DFT results

Formula, Theory, Maximum H–F bond elongation [pm]
(HF)₂(HBr)(CH₃OH)(CH₃SH) model, B3LYP-D3(BJ), 8.50
(HF)₃(H₂S)(NH₂F) model, B3LYP-D3(BJ), 10.6